DFT results

Sr5Si4 [C2/m] / r2SCAN / stiffness coefficient c46: 1.5 GPa
Cs3Na2VF9 [C2/m] / r2SCAN+U shifted to the HSE06 gap / energy at which direct absorption first reaches 1 per micrometre: 4.13 eV / calculated absorption onset relative to the band gap: 0.76 eV / energy at which direct absorption first reaches 10 per micrometre: 6.39 eV / absorption coefficient at 589 nm from direct transitions: 0.00 per μm / photovoltaic efficiency limit of a 0.5 μm film from direct optical transitions: 0.1 %